Computed values

Calculations on interstitial oxygen in amorphous InGaZnO₄ (at a site where it rests at charge 0 as a peroxide ion, with O bonded to Ga at 1.86 Å, and O bonded to Zn at 2.01 Å, In at 2.15 Å) with hybrid DFT (HSE06) (remark: a learned potential made the glass; not checked against measurements, and a related check on crystals missed; the RPA puts such levels lower in energy; one site in one model) yield a (0/2-) CTL below the CBM of 0.94 eV.